chlorinated m-HfO2(-111) with 2.3 terminal Cl and 6.9 bridging Cl per nm², recoil ejection of HfCl from the surface, collective outward-normal kick to HfCl including bridging ligands, 6 Hf-O, 1 Hf-Cl and 1 Cl-Hf surface bonds, Hf 2.88 Å below the highest atom, 1.31 nm² cell, 0 K by r²SCAN molecular dynamics (remark: not checked against measurements; it probably comes clear as an ion, and the cost of making it neutral is counted; may be off, as the trajectory didn't conserve energy well; it passes close to another atom; the threshold for a recoil of one of its atoms alone could be quite different) → threshold recoil energy (at which the Hf leaves as HfCl3O) 15.6 eV
initially clean Cu(111) with 4.6 I atoms added per nm², recoil ejection of CuI from the surface, kick along the outward normal to the group CuI as a whole with ligands that it shared with its neighbours, which has 9 Cu-Cu and 2 I-Cu bonds to the surface and whose Cu lies 2.22 Å below the highest atom, 0.66 nm² cell at 0 K by r²SCAN molecular dynamics (remark: this method missed its lab check on differences between elements' cohesive energies; it passes close to another atom; the threshold for a recoil of one of its atoms alone could be quite different) → threshold recoil energy 5.97 eV, ratio of the threshold recoil energy to the frozen-atom removal energy 1.27
α-quartz SiO2(0001) + 0.7 HCl nm⁻² (added to the bare, siloxane-closed surface), recoil ejection of SiCl from the surface, T = 0 K, supercell area 1.44 nm², outward normal recoil of the whole SiCl species, with its Si atom 1.94 Å deeper than the topmost atom and 3 Si–O bonds to the surface by r²SCAN molecular dynamics (remark: not checked against measurements; a weaker kick already tears the group apart; the threshold for a recoil of one of its atoms alone could be quite different) → threshold recoil energy 35.6 eV, ratio of the threshold recoil energy to the frozen-atom removal energy 2.28
Cl/GaAs(110) at a coverage of 5.9 atoms/nm² on the initially bare surface, recoil ejection of GaCl from the surface, kick along the outward surface normal applied to GaCl as a unit, 2 Ga-As and 1 Ga-Cl surface bonds, Ga 1.95 Å beneath the topmost atom, 1.35 nm² supercell, T = 0 K by r²SCAN molecular dynamics (remark: not checked against measurements; may be off, as the trajectory didn't conserve energy well; the threshold for a recoil of one of its atoms alone could be quite different) → threshold recoil energy 4.09 eV, ratio of the threshold recoil energy to the frozen-atom removal energy 1.27
adsorbate-free Si0.5Ge0.5(100) with p(2×2) dimer buckling, recoil ejection of Si from the surface, Si launched straight out along the surface normal, 2×Si-Si + 1×Si-Ge bonds, 0.94 Å under the highest atom, A = 1.22 nm², T = 0 K by r²SCAN molecular dynamics (remark: not checked against measurements) → threshold recoil energy 6.83 eV, ratio of the threshold recoil energy to the frozen-atom removal energy 1.09
O-substituted TiN(100) (5.6 O per nm² on N sites), initially bare, recoil ejection of TiO2 from the surface, outward-normal kick to the whole TiO2 group incl. shared ligands, 3 Ti-N and 8 O-Ti bonds to the surface, Ti 0.27 Å below the highest atom, 0.71 nm² cell, 0 K by r²SCAN molecular dynamics (remark: not checked against measurements; the threshold for a recoil of one of its atoms alone could be quite different) → threshold recoil energy 16.7 eV, ratio of the threshold recoil energy to the frozen-atom removal energy 1.01
initially clean W(110) with 21.2 H atoms added per nm², recoil ejection of H from the surface, 0.85 nm² slab at 0 K, outermost H launched along the outward normal, 2 bonds to substrate W by r²SCAN molecular dynamics (remark: this method missed its lab check on differences between elements' cohesive energies) → threshold recoil energy 2.91 eV, ratio of the threshold recoil energy to the frozen-atom removal energy 1.01
hydrogen-terminated silicon (110) surface (one H per topmost atom) after uptake of 2.4 HCl per square nanometer, recoil ejection of H from the surface, outermost H atom with 1 H-Si bond to the surface, recoil along the outward surface normal, 1.25 nm² cell, 0 K by r²SCAN molecular dynamics (remark: this method missed its lab check on differences between elements' cohesive energies) → threshold recoil energy 3.93 eV, ratio of the threshold recoil energy to the frozen-atom removal energy 1.05
bare GaN(10-10), recoil ejection of Ga from the surface, kick along the outward normal to the Ga atom, which has 4 Ga-N bonds to the surface and lies 0.82 Å below the highest atom, 0.99 nm² cell at 0 K by r²SCAN molecular dynamics (remark: not checked against measurements) → threshold recoil energy 13.8 eV, ratio of the threshold recoil energy to the frozen-atom removal energy 1.30